Calculated properties

According to HSE06, a manganese–fluorine defect pair ($\mathrm{Mn_{Ga}}$–$\mathrm{F_{i}}$) in wurtzite gallium mononitride (charge 0, spin 3/2, about Cs symmetry, nucleus: Ga with 4 N at 1.94 to 1.98 Å, 3.22 Å from the atom with the most spin) (remark: the isotropic part lacks core polarization) has an isotropic ⁶⁹Ga hyperfine coupling a of 23.8 MHz and an axial ⁶⁹Ga hyperfine coupling b (A∥ = a + 2b) of 1.84 MHz.

According to HSE06, titanium substituting for gallium in 3C-gallium monophosphide (charge -1, spin 1, about Td symmetry, nucleus: Ga with 4 P at 2.35 to 2.36 Å, 7.72 Å from the atom with the most spin, mean of 12 alike) (remark: the isotropic part lacks core polarization) has an isotropic ⁶⁹Ga hyperfine coupling a of 1.77 MHz and an axial ⁶⁹Ga hyperfine coupling b (A∥ = a + 2b) of 0.07 MHz.

According to HSE06, carbon at an interstitial site in monoclinic gallium sesquioxide (charge +1, spin 1/2, about C1 symmetry, nucleus: Ga with 3 O at 1.82 to 1.86 Å and 1 C at 1.89 Å, 1.89 Å from the atom with the most spin) (remark: this charge is never the stable one; the isotropic part lacks core polarization) has an isotropic ⁶⁹Ga hyperfine coupling a of -104 MHz and an axial ⁶⁹Ga hyperfine coupling b (A∥ = a + 2b) of 12.2 MHz.